Computed values

Crystal; Space group; Case; Method; Remark; Result
AuAl2; Fm-3m; 1/2[1-10](110) slip, d = 2.13 Å between the atomic planes on either side of the cut; LDA on r2SCAN geometries; not checked against measurements; γ_usf with in-plane atomic positions held fixed and relaxation along the plane normal 1441 mJ/m²
NbC; Fm-3m; 1/2[1-10](111) slip; LDA on r2SCAN geometries; not checked against measurements; γ_us (normal and lateral relaxation) 1730 mJ/m²
BP; F-43m; slip by 1/2[1-10] on (111), in the shuffle set; r2SCAN meta-GGA; not checked against measurements; "γ_us (normal and lateral relaxation) 3550 mJ/m²; u_max/u_slip on the γ-line, relaxed both normal to the plane and sideways 0.5"
SiC; P63mc; 1/3[2-1-10](0001) slip, 4H stacking, shuffle set, stretched 3% along the slip-plane normal, including the work done against that constant stress; r2SCAN meta-GGA; not checked against measurements; "γ_us (normal and lateral relaxation) 3857 mJ/m²; u_max/u_slip on the γ-line, relaxed both normal to the plane and sideways 0.5"
BAs; F-43m; 1/6[11-2](111) slip, glide set, 3% tensile strain normal to the slip plane, including the work done against the constant normal stress; r2SCAN meta-GGA; not checked against measurements; "γ_usf with in-plane atomic positions held fixed and relaxation along the plane normal 2314 mJ/m²; fractional slip displacement at the energy maximum, relaxed only along the plane normal 0.5; theoretical shear strength from the maximum slope of the γ-surface slip path, with relaxation only perpendicular to the slip plane 40.62 GPa; generalised stacking fault energy at complete slip, with relaxation restricted to the normal direction 16.1 mJ/m²"
GaAs; F-43m; 1/2[1-10](111) slip, glide-type plane, not shuffle; PBEsol on r2SCAN geometries; not checked against measurements; γ_us (normal and lateral relaxation) 1297 mJ/m²
WSi2; I4/mmm; [100](013) slip, d = 2.00 Å between the atomic planes on either side of the cut; LDA on r2SCAN geometries; not checked against measurements; γ_usf with in-plane atomic positions held fixed and relaxation along the plane normal 3192 mJ/m²
CdTe; F-43m; 1/2[1-10](111) slip, shuffle set, p = 2×10²⁰ cm⁻³; PBEsol on r2SCAN geometries; not checked against measurements; γ_usf with in-plane atomic positions held fixed and relaxation along the plane normal 455 mJ/m²
AlN; F-43m; slip by 1/2[1-10] on (111), in the shuffle set; r2SCAN meta-GGA; not checked against measurements; "γ_usf with in-plane atomic positions held fixed and relaxation along the plane normal 2695 mJ/m²; fractional slip displacement at the energy maximum, relaxed only along the plane normal 0.5; theoretical shear strength from the maximum slope of the γ-surface slip path, with relaxation only perpendicular to the slip plane 28.11 GPa"
Pb; Fm-3m; 1/6[11-2](111) slip; r2SCAN meta-GGA; not checked against measurements; "γ_usf with in-plane atomic positions held fixed and relaxation along the plane normal 48.0 mJ/m²; fractional slip displacement at the energy maximum, relaxed only along the plane normal 0.74; theoretical shear strength from the maximum slope of the γ-surface slip path, with relaxation only perpendicular to the slip plane 0.60 GPa; generalised stacking fault energy at complete slip, with relaxation restricted to the normal direction 44.2 mJ/m²"
NiSi2; Fm-3m; slip by [100] on (001), between atomic planes 1.39 Å apart, under 2% compressive biaxial strain in the plane; PBEsol on r2SCAN geometries; not checked against measurements; γ_us (normal and lateral relaxation) 1577 mJ/m²
Ti; P63/mmc; 1/3[-1-123](11-22) slip; PBEsol on r2SCAN geometries; not checked against measurements; γ_usf with in-plane atomic positions held fixed and relaxation along the plane normal 1147 mJ/m²